Computed values

| formula | symmetry | case | method | remark | result |
|---|---|---|---|---|---|
| Al2ZnNi | P21/m | - | PBE | - | lattice constant a 6.268 Å; lattice constant b 2.899 Å; lattice constant c 6.324 Å; density 5.157 g/cm³; mean distance to the nearest neighbour 2.477 Å; β of the conventional cell 93.91 ° |
| ordered In0.5Ga0.5Sb0.5P0.5 | I212121 | - | SCAN | doubtful: it includes the strain energy of another functional's geometry | energy of mixing from InGaSb2 and InGaP2 in the P-4m2 structure 31.54 meV/atom |
| (100) ordered Sn0.5Si0.5 surface | Pmma | H-terminated 8.6 Å slab | PBE | - | distance between the film's outermost nuclei other than H 6.722 Å; shortest distance between two atoms other than H 2.367 Å |
| In5BN4P2 | P3m1 | neutral In vacancy (site 5 of 5), 36-atom cell | PBEsol | doubtful: the moment doesn't fit the electron count, so bands are partly filled on this k-mesh | net spin moment of the cell 1.553 μB; largest spin moment on one atom 0.292 μB |